Crystal, Case, Method, Remark, Relative enthalpy at 298 K (vs. separated reactants) [kJ/mol]
reactant complex (RC) for the abstraction RuF₅(g) + GeH₃(g) → RuF₄(g) + GeH₃F(g), quintet, PW6B95-D3(BJ)//ωB97X-D3(BJ), not checked against measurements, -76.1
reactant complex of the gas-phase reaction Ru(cyclo[CHCHCHCHN])(EtCp) + SiH(OSiH3)3 → RuH(cyclo[CHCHCHCHN]) + Si(OSiH3)3(cyclo[C(CH2CH3)CHCHCHCH]), singlet; second reactant: a molecular model of a hydride; surface modeled: silica, ωB97M-V//ωB97X-D3(BJ), not checked against measurements, -36.9
the reactant complex of the gas-phase protolysis Co(acac)2 + (CH3)3CNH2 → Co((CH3)3CNH)(acac) + Hacac, "quartet; Hacac: acetylacetone (enol), acac: acetylacetonate", r²SCAN-D4//ωB97X-D3(BJ), not checked against measurements, -51.9
the reactant complex of the gas-phase ligand exchange TiCpCl3 + Al(CH3)3 → Ti(CH3)Cl3 + Al(CH3)2Cp, singlet, r²SCAN-D4//ωB97X-D3(BJ), not checked against measurements, -36.2
reactant complex of the gas-phase reaction MoO2(acac)2 + cyclo[NHSiH2NHSiH2] → MoO2(cyclo[NSiH2NHSiH2])(acac) + Hacac, "singlet; second reactant: a molecular model of a silazane ring of two Si; surface modeled: silicon nitride; Hacac: acetylacetone (enol), acac: acetylacetonate", PBE0-D3(BJ)//ωB97X-D3(BJ), not checked against measurements; a structure keeps a stray imaginary mode, -34.9
product complex of the vapor-phase ligand redistribution RuCl₂(CO)₃ + Al(CH₃)₃ → Ru(CH₃)Cl(CO)₃ + Al(CH₃)₂Cl, calculated as a singlet, PBE0-D3(BJ)//ωB97X-D3(BJ), not checked against measurements, -244.1
reactant complex of the gas-phase abstraction Ru(chd)(CO)3 + Br → Ru(cyclo[CH2CHCHCHCHCH])(CO)3 + HBr, "doublet; chd: 1,3-cyclohexadiene", ωB97M-V//ωB97X-D3(BJ) (ωB97X-V for some structures), not checked against measurements, -88.8
the reactant complex of the gas-phase oxidative addition RhCl3 + H2S → RhH(SH)Cl3, singlet, r²SCAN-D4//ωB97X-D3(BJ), not checked against measurements; a ground state's spin is unsure, -110.0
entrance-channel complex of the gas-phase Nb(OH)₃Cl₂ + H₂O → Nb(OH)₄Cl + HCl protolysis, calculated as a singlet, PBE0-D3(BJ)//ωB97X-D3(BJ), not checked against measurements, -52.8
product complex of the vapor-phase ligand redistribution RuHCl₃ + AlH₃ → RuH₂Cl₂ + AlH₂Cl, calculated as a singlet, PW6B95-D3(BJ)//ωB97X-D3(BJ), not checked against measurements; a ground state's spin is unsure, -294.1
the reactant complex of the gas-phase protolysis NbH3Cp2 + HCOOH → NbH2(HCOO)Cp2 + H2, singlet, PW6B95-D3(BJ)//ωB97X-D3(BJ), not checked against measurements, -36.7
product complex of the vapor-phase ligand redistribution TaCl₅ + Ga(CH₃)₃ → Ta(CH₃)Cl₄ + Ga(CH₃)₂Cl, calculated as a singlet, r²SCAN-D4//ωB97X-D3(BJ), not checked against measurements, -76.8
reactant complex of the gas-phase ligand exchange Co(tmeda)Cl2 + AlH(CH3)2 → CoH(tmeda)Cl + Al(CH3)2Cl, quartet; tmeda: tetramethylethylenediamine, PW6B95-D3(BJ)//ωB97X-D3(BJ), not checked against measurements, -91.9
intermediate of the gas-phase ligand exchange Rh(acac)(cod) + BCl3 → Rh(cod)Cl + BCl2OC(CH3)(CHC(CH3)(O)), "singlet, with both the old and the new bonds; acac: acetylacetonate, cod: 1,5-cyclooctadiene", PBE0-D3(BJ)//ωB97X-D3(BJ), not checked against measurements, -58.5
reactant complex of the gas-phase insertion Al(CH3CH(CH3)O)(CH3)2 + GeH2 → Al(CH3CH(CH3)O)(GeH2CH3)(CH3), calculated as a singlet, r²SCAN-D4//ωB97X-D3(BJ), not checked against measurements, -161.2
product complex of the gas-phase ligand exchange Sc(Me-amd)Cp2 + AlCl3 → ScCp2Cl + Al(Me-amd)Cl2, "singlet; Me-amd: N,N'-dimethylacetamidinate", PBE0-D3(BJ)//ωB97X-D3(BJ), not checked against measurements, -188.3
reactant complex of the gas-phase abstraction Co(EtCp)2 + H → Co(cyclo[C(CHCH3)CHCHCHCH])(EtCp) + H2, multiplicity = 3, r²SCAN-D4//ωB97X-D3(BJ), not checked against measurements, -104.9
entrance-channel complex of the gas-phase InCl₃ + CH₃CH₂OH → In(CH₃CH₂O)Cl₂ + HCl protolysis, calculated as a singlet, PW6B95-D3(BJ)//ωB97X-D3(BJ), not checked against measurements, -91.2
product complex of the gas-phase ligand exchange Ru(Me-amd)2(CO)2 + SiH2I2 → Ru(Me-amd)I(CO)2 + SiH2IN(C(CH3)(NCH3))(CH3), "singlet; Me-amd: N,N'-dimethylacetamidinate", r²SCAN-D4//ωB97X-D3(BJ), not checked against measurements, -99.8
product complex of the vapor-phase ligand redistribution Ni(CH₂CHCH₂)₂ + SiCl(CH₃)₃ → Ni(CH₂CHCH₂)Cl + Si(CH₂CHCH₂)(CH₃)₃, calculated as a singlet, PBE0-D3(BJ)//ωB97X-D3(BJ), not checked against measurements, -6.7
the product complex of the gas-phase ligand exchange Rh(CH2CHCH2)3 + Al(N(CH3)2)3 → Rh(CH2CHCH2)2(N(CH3)2) + Al(CH2CHCH2)(N(CH3)2)2, singlet, r²SCAN-D4//ωB97X-D3(BJ), not checked against measurements, -69.6
intermediate of the gas-phase protolysis PtH(CH3)(cod) + H2 → PtH2(cod) + CH4, "singlet, whose only reacting bonds are the old Pt-C and the new Pt-H; cod: 1,5-cyclooctadiene", PBE0-D3(BJ)//ωB97X-D3(BJ), not checked against measurements, 32.3
product complex of the vapor-phase ligand redistribution NbH₂Cl₃ + AlH₃ → NbH₃Cl₂ + AlH₂Cl, calculated as a singlet, r²SCAN-D4//ωB97X-D3(BJ), not checked against measurements, -141.6
intermediate of the gas-phase silylation Hf(N(CH3)2)4 + SiHCl3 → Hf(N(CH3)2)3(SiCl3) + HN(CH3)2, "singlet, whose only reacting bonds are the old Hf-N and the new H-N, off the path", r²SCAN-D4//ωB97X-D3(BJ), not checked against measurements, -17.4
reactant complex of the gas-phase abstraction Pt(CH3)3Cp + O → Pt(CH2)(CH3)2Cp + OH, multiplicity = 3, PW6B95-D3(BJ)//ωB97X-D3(BJ), not checked against measurements, -23.3
reactant complex of the gas-phase ligand exchange GaF3 + Si(CH3)3(N(CH3)2) → Ga(N(CH3)2)F2 + SiF(CH3)3, calculated as a singlet, r²SCAN-D4//ωB97X-D3(BJ), not checked against measurements, -185.3
reactant complex of the gas-phase ligand exchange Ti(CH3)2Cp2 + Zn(C2H5)2 → Ti(C2H5)(CH3)Cp2 + Zn(C2H5)(CH3), calculated as a singlet, PBE0-D3(BJ)//ωB97X-D3(BJ), not checked against measurements, -23.4
entrance-channel complex of the gas-phase WOF₄ + CH₃CH₂OH → WO(CH₃CH₂O)F₃ + HF protolysis, calculated as a singlet, PW6B95-D3(BJ)//ωB97X-D3(BJ), not checked against measurements, -86.4
pre-reaction complex for the gas-phase abstraction reaction Ga(C₂H₅)₃ + F → Ga(C₂H₄)(C₂H₅)₂ + HF, 2S+1 = 2, PBE0-D3(BJ)//ωB97X-D3(BJ), not checked against measurements, -307.8
entrance-channel complex of the gas-phase BBr₂OCH₃ + CH₃OH → BBr(OCH₃)₂ + HBr protolysis, calculated as a singlet, ωB97M-V//ωB97X-D3(BJ), not checked against measurements, -34.0
product complex of the gas-phase protonolysis Hf(N(CH₃)₂)4 + H₂O₂ → Hf(N(CH₃)₂)3(OOH) + HN(CH₃)₂, calculated as a singlet, PW6B95-D3(BJ)//ωB97X-D3(BJ), not checked against measurements, -152.6
reactant complex of the gas-phase abstraction Rh(EtCp)(chd) + CH3 → Rh(cyclo[C(CHCH3)CHCHCHCH])(chd) + CH4, "doublet; chd: 1,3-cyclohexadiene", r²SCAN-D4//ωB97X-D3(BJ), not checked against measurements, -5.4